Calculated properties

According to TPSS, hexagonal Cu2SnSb (space group P-6m2) has a mean density of states in a window of roughly ±0.4 eV centred on EF of 0.375 states/eV per atom.
According to DFT-r2SCAN, tetragonal V3Mn2Co (space group P4/mmm) (remark: doubtful: the cell isn't fully relaxed) has a net magnetic moment μ of 0.36 Bohr magnetons per atom.
According to DFT-PBEsol, tetragonal Sc4In2O (space group I4/mmm) has a mean density of states in a window of roughly ±0.2 eV centred on EF of 0.542 states/eV per atom, a polycrystalline shear modulus in the Voigt-Reuss-Hill approximation of 34.64 GPa, a VRH-averaged elastic modulus E of 91.36 GPa, an elastic modulus C11 of 163.8 GPa, an elastic modulus C12 of 57.20 GPa and an elastic modulus C13 of 42.21 GPa.
According to MACE-MPA-0 (machine-learned potential), orthorhombic MgHfZnGa (space group Pmmm) ((010) biaxial strain, ε = +0.75%) has a strain-induced change in total energy of 0.845 meV per atom and an average in-plane stress (tensile positive) of 0.994 GPa.
At the PBEsol+DMFT level, monoclinic CaRu2S5O (space group Cm) shows a theoretical band-gap energy of 0.00 eV.
According to DFT-r2SCAN, AlBN2 (space group R3m) (+3% biaxial strain in the (0001) plane) has a min. optical phonon freq. at Γ (imag. as negative) of 310.9 1/cm.
At the DFT-r2SCAN level, cubic Ra2YMoO6 (space group Fm-3m) (remark: without LO-TO splitting) shows a highest Γ-point phonon frequency of 750 1/cm.
According to SG4, trigonal RbLi5Bi2 (space group P3m1) has a cell volume per atom of 26.7 A^3/atom.
According to DD-RSH-CAM, tetragonal AlB2N2P (space group I-4m2) (ε_[001] = -1.5%, uniaxial) has a theoretical band-gap energy of 2.26 eV.
At the DFT-r2SCAN level, Sr2TaNbO7 (space group Cm) (-4.5% biaxial strain in the (001) plane) shows a largest Sr–ligand distance in the first coordination shell of 2.555 angstrom and an out-of-plane strain normal to (001) of 6.360 %.
According to DFT-PBEsol, NaZnCdGaO4 (space group I-4) has a vL (polycrystal) of 5.025 km s⁻¹, a transverse wave speed cT in a polycrystalline solid of 2.282 km s⁻¹ and a Debye temperature from elastic constants of 322.8 K.
At the SG4 level, monoclinic In2AlGaAs2Sb2 (space group Pm) shows a B0 of 54 GPa.